Computed values

Compound  Symmetry  Case  Functional  Sn isomer shift relative to CaSnO3 or SnO2 [mm/s]  Mössbauer quadrupole splitting of tin [mm/s]  Electric field gradient V_zz at Sn [×10²¹ V/m²]  tin electric field gradient (EFG) asymmetry parameter
LaMgPdSn2  I-4m2, No. 119  Sn-119 Mossbauer data  r²SCAN  1.77  -1.03  11.7  0.62